Computed values

When the reaction Ir(MeCp)(chd)* → Ir(cyclo[C(CH2)CHCHCHCH])(chd)* + H* on Ir(211) precovered with 5.5 H per nm² (1.82 nm² cell, chd: 1,3-cyclohexadiene) is calculated with optB88-vdW//rev-vdW-DF2 (remark: the same calculation in rev-vdW-DF2 missed its lab check on clean surfaces' barriers; it binds differently on the clean surface), the transition-state energy relative to that on the clean surface, both referenced to the gas phase is 0.52 eV.